Computed values

crystal & space group & theory & volume per atom [Å3/atom] \\
\hline
Mg4 O9 Sb2 & P-1 & DFT (r2SCAN) & 11 \\
Cu2 Li1 O2 Se2 Sr2 & I4/mmm & r2SCAN+rVV10 & 17 \\